isolated neutral Kr–In diatomic system, lowest electronic state found, relative to the separated-atom limit by scalar-relativistic Hartree-Fock (remark: not checked against measurements) => interaction potential at an internuclear distance of 3.5 Å 0.105 eV
isolated neutral As–Zr diatomic system, lowest electronic state found, relative to the separated-atom limit by scalar-relativistic MP2 (remark: not checked against measurements) => interaction potential at an internuclear distance of 0.9 Å 243.8 eV, interaction potential at an internuclear distance of 1 Å 159.0 eV, interaction potential at an internuclear distance of 1.1 Å 104.1 eV, interaction potential at an internuclear distance of 1.2 Å 67.88 eV, interaction potential at an internuclear distance of 1.3 Å 44.17 eV, interaction potential at an internuclear distance of 1.4 Å 28.71 eV
an isolated pair of neutral Ca and Fe atoms, lowest electronic state found, relative to the separate atoms by scalar-relativistic ωB97M-V (remark: not checked against measurements) => interaction potential at an internuclear distance of 1.1 Å 37.86 eV, interaction potential at an internuclear distance of 1.2 Å 23.65 eV, interaction potential at an internuclear distance of 1.3 Å 14.84 eV, interaction potential at an internuclear distance of 1.4 Å 9.380 eV, interaction potential at an internuclear distance of 1.5 Å 5.979 eV, interaction potential at an internuclear distance of 1.6 Å 4.065 eV
an isolated pair of neutral Cd and Pt atoms, lowest electronic state found, relative to the separate atoms by scalar-relativistic r2SCAN (remark: not checked against measurements; lacks spin-orbit coupling, which matters here) => interaction potential at an internuclear distance of 1.8 Å 6.889 eV, interaction potential at an internuclear distance of 2 Å 1.337 eV, interaction potential at an internuclear distance of 2.2 Å -0.715 eV, interaction potential at an internuclear distance of 2.4 Å -1.286 eV